Formula	Symmetry	Theory	Formation energy [eV per atom]
AuRhCu₂	P4/mmm, No. 123	GGA-PBEsol	0.06